Computed values

LaNiN3 (No. 65); HSE06; calculated band gap 0.0 eV
C9H15F3O3 (No. 173); r2SCAN+rVV10; calculated band gap 5.3 eV
KGaOS (No. 26); HSE06; calculated band gap 3.7 eV
W2O3(PO4)2 (No. 11); r²SCAN; calculated band gap 2.8 eV
SrCu2GeS4 (No. 31); HSE06; calculated band gap 2.4 eV [observed: SrCu2GeS4 (trigonal): band gap 2.8 eV]
CaBiO2(NO3) (No. 44); HSE06; calculated band gap 3.7 eV
Li3CdGa (No. 11); r²SCAN; calculated band gap 0.0 eV
Cs2RbTlF6 (No. 225); HSE06; calculated band gap 5.8 eV
KBiP2Se6 (No. 4); HSE06; calculated band gap 2.5 eV
NiFe(PO4)2 (No. 146); HSE06; calculated band gap 1.2 eV
TlCuRhCl6 (No. 5); r2SCAN+U+rVV10; calculated band gap 0.8 eV
Ca11Sb10 (No. 139); r2SCAN+rVV10; calculated band gap 0.0 eV
SrMn2Sb2 (No. 164); HSE06; calculated band gap 0.9 eV
C6H7CdI2NO (P-1); HSE06; calculated band gap 3.6 eV
Ba3HfRu2O9 (No. 194); HSE06; calculated band gap 1.1 eV
Ca3Mg7In4 (No. 12); r²SCAN; calculated band gap 0.0 eV